- NiCu2Al (I-4m2), (100) surface, 7.2 Å film: HSE06 (remark: doubtful) DOS near E_F (about ±0.2 eV) 0.285 states/eV per atom
- TiTaNiAl5 (P4/mmm): PBEsol+DMFT long-time d-shell moment in the paramagnet (maximum over sites) 0.418 Bohr magnetons, maximum instantaneous local moment of a d shell 1.692 Bohr magnetons
- La2Zn2In3 (P21/m): r2SCAN lattice constant a 4.735 Å, b-axis length 7.437 Å, lattice parameter c 10.47 Å
- Ba2SiSe4 (Ama2): r2SCAN lattice constant a 10.61 Å, b-axis length 11.03 Å, lattice parameter c 7.732 Å
- HfSSe (Cm): HSE06+D3 volume per atom 24.3 Å^3/atom
- ordered Hf0.25Zr0.25Ti0.5SSe (C2/m): r2SCAN+D3(BJ) mass density 5.040 g/cm³, avg. NN distance r_NN 2.504 Å, lattice constant a 11.95 Å, b-axis length 7.177 Å, lattice parameter c 8.571 Å, β (conventional cell) 133.5 °
- Ca2Cu3ZnGa4 (P-4m2), Vac_{Ga}[0] defect (site 1 of 3), 30-atom cell: r2SCAN DOS near E_F (about ±0.4 eV) 0.410 states/eV per atom
- Ti4MnRh3 (P4/mmm), Ru_{Rh} defect (next to 1 Mn, 5 Rh and 8 Ti), 1 in 12: HSE06 (remark: doubtful: the cells may differ in a second way, such as a distortion that only some of them made, so their differences needn't come from the stated change) DOS near E_F (about ±0.4 eV) 0.598 states/eV per atom
- CePd2Si2, (100) slab, about 8 Å thick, with La for the outermost Ce: PBEsol spin polarization near the Fermi level 19.90 %, largest on-site spin moment 0.284 Bohr magnetons
- Zn3Mo2O9 (P21/m), W_{Zn} defect (site 2 of 3), 1 in 6: r2SCAN lattice constant a 7.761 Å, b-axis length 7.122 Å, lattice parameter c 8.532 Å, ⟨d⟩ from the doped site to its 5 NNs 1.989 Å, relative change in volume per atom 1.175 %
- CaZn2Al2, (100) slab, about 8 Å thick, with Ge for the outermost Al: PBEsol WF 3.96 eV
- Hf2WIrO8 (Cmmm), Vac_{O}[0] defect (next to 2 Hf and 1 Ir), 24-atom cell: r2SCAN+D3(BJ)-ATM total spin magnetic moment of the cell 2 Bohr magnetons, largest on-site spin moment 0.506 Bohr magnetons
- MgV2O4 (I41/amd), Ta_{V} defect, 1 in 8: HSE06 total spin magnetic moment of the cell 2 Bohr magnetons, largest on-site spin moment 2.214 Bohr magnetons
- RbNaCuP (P21/m): PBEsol (remark: doubtful) hole eff. mass (directional harmonic avg.) 1.520 mₑ
- TaWMo, (100) slab, about 13 Å thick, with Co for the outermost Mo: HSE06 WF 3.87 eV
- CoPt3Al4 (R3): PBEsol+SOC DOS near E_F (about ±0.4 eV) 0.539 states/eV per atom